First-principles data

SCAN gives tetragonal AlPd<sub>2</sub>Pt<sub>2</sub> in I4/mmm a DOS near E<sub>F</sub> (about ±0.2 eV) of 0.911 states/eV per atom.

GGA-PBEsol predicts that tetragonal Ce<sub>2</sub>Ir<sub>3</sub>PdSi<sub>4</sub> in P-4m2 (at 7.5 gigapascals) (remark: doubtful: the average over energy may be far from the value at the Fermi level itself, and can even change the other way) has a DOS near E<sub>F</sub> (about ±0.2 eV) of 0.964 states/eV per atom.